PET-OMat-S (machine-learned potential) predicts that ordered Zr₀.₂₅Ti₀.₇₅Si (Pmm2, No. 25) has a ΔE_f of -0.53 eV/atom.
r²SCAN+D4 gives Li3SbS3 (R3c) (remark: doubtful: it includes the strain energy of another functional's geometry) a ΔE_f of -1.14 eV/atom.
PET-OMat-S (machine-learned potential) predicts that ordered Al₀.₁₂₅Sc₀.₁₂₅Ga₀.₇₅N (C2/m, No. 12) has a ΔE_f of -0.41 eV/atom.
PW91 gives CdAgHf₂ (P4mm, No. 99) a ΔE_f of -0.12 eV/atom.
PW91 gives cubic CsGeCl₃ (Pm3̄m, No. 221) a ΔE_f of -1.57 eV/atom.
SevenNet-l3i5 (machine-learned potential) gives GeTi₂O₆ (C2, No. 5) a ΔE_f of -2.55 eV/atom.
PBEsol gives ZrGeSiO6 (P2) a ΔE_f of -2.45 eV/atom.
rVV10 gives HfMoSe2Te2 (P3m1) a ΔE_f of -0.54 eV/atom.
PBEsol predicts that Zr₂LaCsO₆ (Amm2, No. 38) (remark: doubtful: it includes the strain energy of another functional's geometry) has a ΔE_f of -3.35 eV/atom.
r²SCAN gives ordered Sn₀.₅Ge₀.₂₅Si₀.₂₅O₂ (Cmm2, No. 35) (remark: doubtful: it includes the strain energy of another functional's geometry) a ΔE_f of -2.08 eV/atom.
r²SCAN gives CuScOTe (Pmm2, No. 25) (remark: doubtful: it includes the strain energy of another functional's geometry) a ΔE_f of -1.55 eV/atom.
vdW-DF-C09 predicts that Ta₂NiO₆ (P1̄, No. 2) (remark: doubtful: it includes the strain energy of another functional's geometry) has a ΔE_f of -2.47 eV/atom.
PBEsol gives SnCoSb₂ (R3m, No. 160) a ΔE_f of 0.40 eV/atom.
PET-MAD-S 1.6 (machine-learned potential) gives Ti₂MoNbSi₄ (Pmm2, No. 25) (remark: doubtful: it relaxed to a cell whose proportions differ from the given one's by over 8%) a ΔE_f of -0.37 eV/atom.
BLYP gives TaP (P6̄m2, No. 187) a ΔE_f of -0.79 eV/atom.
MACE-MPA-0+D3(BJ) (machine-learned potential) predicts that Ge2S3Se (P3m1) has a ΔE_f of -0.30 eV/atom.
PBE predicts that ordered Ge₀.₅Si₀.₅O₂ (Imm2, No. 44) (remark: doubtful: it includes the strain energy of another functional's geometry) has a ΔE_f of -2.09 eV/atom.
LDA predicts that In₂Zn₃Si₃N₈ (Pm, No. 6) (remark: doubtful: it includes the strain energy of another functional's geometry) has a ΔE_f of -0.70 eV/atom.
MS2 predicts that AlAuF₄ (Cmmm, No. 65) (remark: doubtful: it includes the strain energy of another functional's geometry) has a ΔE_f of -2.19 eV/atom.
LDA gives 2H-AlCuO₂ (P6₃/mmc, No. 194) (remark: doubtful: it includes the strain energy of another functional's geometry) a ΔE_f of -2.37 eV/atom.
MACE-MPA-0 (machine-learned potential) gives PtSnS₂Se₂ (P3̄m1, No. 164) (remark: doubtful: it includes the strain energy of another functional's geometry) a ΔE_f of -0.35 eV/atom.
LDA gives VNb2MoSi8 (P4/mmm) a ΔE_f of -0.53 eV/atom.
PET-OMAD-S+D3(BJ) (machine-learned potential) predicts that ordered Mg₀.₄Hg₀.₆Se₀.₂Te₀.₈ (R3m, No. 160) has a ΔE_f of -0.35 eV/atom.
MACE-MPA-0 (machine-learned potential) gives ordered CoGe₀.₅Si₀.₅ (P2₁/c, No. 14) a ΔE_f of -0.38 eV/atom.
PBEsol predicts that ordered Mg₀.₅Zn₀.₅Se₀.₅Te₀.₅ (P3m1, No. 156) has a ΔE_f of -0.78 eV/atom.
PBE predicts that In₉VCa (P6₃/mmc, No. 194) has a ΔE_f of 0.01 eV/atom.
AM05 predicts that Ba3Mg2Hf3As10 (Amm2) (remark: doubtful: it includes the strain energy of another functional's geometry) has a ΔE_f of -0.59 eV/atom.
SCAN gives ordered In₀.₅Al₀.₅As₀.₅Sb₀.₅ (R3m, No. 160) a ΔE_f of -0.30 eV/atom.
LDA predicts that VSiCSn (Pmm2, No. 25) (remark: not the ground state; doubtful: it includes the strain energy of another functional's geometry) has a ΔE_f of 0.69 eV/atom.
PET-MAD-S 1.6 (machine-learned potential) gives NbTaZrN₃ (C2/m, No. 12) a ΔE_f of -1.37 eV/atom.
PBEsol gives a 2D slab of ReMoSe₄ (remark: doubtful: it includes the strain energy of another functional's geometry) a ΔE_f of -0.41 eV/atom.
PBEsol gives Zr₃CN (R3̄, No. 148) a ΔE_f of -1.14 eV/atom.